Simulation summary

When bis(ethylcyclopentadienyl)ruthenium adsorbed on a full inhibitor layer of (dimethylamino)dimethyl(3,3,3-trifluoropropyl)silane (bound by SiMe2(C2H4CF3)(NMe2) → SiC7H15NF3* + ½ H2; 1.9 per nm²), less one molecule per cell, on bare (0001) face of ruthenium (supercell area of 1.57 nm²) is calculated with transition-state theory on r2SCAN+rVV10 (remark: not checked against measurements; with estimated vibrations), the Arrhenius desorption activation energy of the intact molecule at 250 °C is 2.00 eV, the log10 A (s⁻¹), molecular desorption, 250 °C is 18.5, the log10 k_des (k_des in s⁻¹) for desorption of the intact molecule at 150 °C is -5.3, the log10 k_des (k_des in s⁻¹) for desorption of the intact molecule at 250 °C is -0.7 and the log10 k_des (k_des in s⁻¹) for desorption of the intact molecule at 350 °C is 2.3.